Computed values

decomposition of adsorbed SiCl2N(C(CH3)(NCH(CH3)2))(CH(CH3)2) to adsorbed SiClN(C(CH3)(NCH(CH3)2))(CH(CH3)2) and an adsorbed chlorine atom on the Ni/Si-terminated (111) surface of NiSi | harmonic transition-state theory on optB88-vdW//rev-vdW-DF2 (remark: the same calculation in rev-vdW-DF2 missed its lab check on barriers; the surface itself rearranges; the barrier may be too low, as DFT didn't follow the whole path) | log10 of the backward rate constant in s⁻¹ (300 °C, per site at unit coverages): 3.9
Rh(cod)Cp adsorbed on Rh(111) precovered with 5.1 O per nm², 1.57 nm² cell, cod: 1,5-cyclooctadiene | rev-vdW-DF2 (remark: this method missed its lab check on clean surfaces) | formation energy (against Rh(cod)Cp(g)): -1.46 eV | change in adsorption energy from the clean surface (positive if weaker): 0.08 eV
monoclinic HfO2 in P21/c, N on O's site, on the O site with 3 Hf neighbours at a mean 2.08 Å, net spin 1 μB at charge 0 and 0 μB at charge -1, in a metastable form at charge -1 | HISS (remark: one charge is never the lowest (negative U); such values missed their lab check) | emission width at 0 K (electron capture at charge 0): 0.54 eV
cubic diamond (C), aluminum-vacancy complex (V_{C}–Al_{C}), ground-state configuration in each charge state | DD-r²SCAN | transition level above valence band (-1/-2): 2.97 eV | pressure coefficient of the transition level's height above the valence band (-1/-2): 1 meV/GPa | pressure coefficient of the transition level's depth below the conduction band (-1/-2): 5 meV/GPa
one Ti atom on free-standing monolayer 1H-MoS2 with a 21.8° tilt boundary of pentagons and heptagons, with S-S bonds, where it lands, in a periodic sheet of 120 atoms | r²SCAN+rVV10 (remark: the cell has a second, opposite boundary) | highest filled level relative to the vacuum (on the atom's side): -5.51 eV | lowest empty level relative to the vacuum (on the atom's side): -5.45 eV
α-cristobalite SiO2(101) with 4.9 F per nm², etch step (*O)3SiF + CF3(g) → (*O)2SiF• + *OCF3 (CF3• breaking the Si-O back bond, from the O side), 1.63 nm² cell | ωB97M-V//r²SCAN+rVV10 (remark: r2SCAN+rVV10 missed its lab check on barriers; other bonds change too; semilocal DFT tends to lower or remove radicals' barriers) | reverse barrier: 2.53 eV
amorphous In-Ga-Zn oxide (In:Ga:Zn = 1:4:1), O atom (bonded to 1 In and 2 Ga; 3.42 Å from the defect) at an O vacancy (charge +2; the missing O was bonded to 1 In and 2 Ga; nearest metals Ga at 2.4 Å, In at 2.5 Å, Ga at 2.9 Å, Ga at 2.9 Å and Ga at 3.3 Å) | r²SCAN (remark: not checked against measurements; a learned potential made the glass; without the cell's charged background, about 0.2 eV higher per unit of positive charge; with the core hole its sign may differ) | initial-state O 1s binding-energy shift (relative to its element's mean in the defect-free film): 0.19 eV | initial-state O 1s binding-energy shift (relative to the same atom without the defect): 0.47 eV
amorphous indium gallium zinc oxide with an atomic ratio of In:Ga:Zn = 3:1:1, In atom (bonded to 6 O; 3.57 Å from the defect) at interstitial H (charge -1; as H on metal; nearest metals Ga at 1.6 Å, Ga at 2.1 Å, Ga at 3.1 Å, In at 3.2 Å and In at 3.2 Å) | HSE06 on r²SCAN geometries (remark: such values missed their lab check, which had only other elements; a learned potential made the glass; usually not the lowest form at this charge) | quadrupole coupling C_Q of ¹¹⁵In: -242 MHz
SiHF3/CoSi2(111) (Si-terminated) | r²SCAN+rVV10//rev-vdW-DF2 (remark: the same calculation in rev-vdW-DF2 missed its lab check on binding energies) | harmonic free energy of adsorption at 10 Pa (200 °C): 0.87 eV | harmonic free energy of adsorption at 10 Pa (300 °C): 1.08 eV | harmonic free energy of adsorption at 10 Pa (400 °C): 1.29 eV
hexagonal Os in P6_3/mmc, shear displacement of 1/3[1-100] across the (0001) slip plane, εxx = εyy = −2%, with x and y in the plane | LDA on r²SCAN geometries (remark: not checked against measurements) | unstable stacking fault energy (relaxed only along the normal): 1334 mJ/m² | fault energy after the whole slip (relaxed only along the normal): 708 mJ/m²
anatase TiO2 co-doped with 1 Gd on Ti and 1 F on O sites per 8 formula units, lowest-energy ordering found, stress-free Cm structure, ideal anatase setting with a ≤ b, clamped single-domain response at 0 K | LDA (remark: the same calculation in r2SCAN+rVV10 missed its lab check; the cell is polar, so this may be a frozen ferroelectric's response) | permittivity between fields of ±1 MV/cm (along b): 75.1 | polarization induced by 1 MV/cm (along b): 6.56 μC/cm² | energy density stored at 1 MV/cm (along b): 3.13 J/cm³
one Ta atom on free-standing pristine monolayer 1T-HfSe2 | HSE06+rVV10 on r²SCAN+rVV10 geometries (remark: the same calculation in r2SCAN+rVV10 missed its lab check; may not be converged) | binding energy (at its deepest site, against the free atom, positive if bound): 4.77 eV | energy relative to the free atom (at the transition state for passing through): -3.25 eV